Simulation summary

According to r2SCAN+rVV10, rhombohedral scandium(III) telluride (space group R3̄) has a formation energy of -1.44 eV per atom.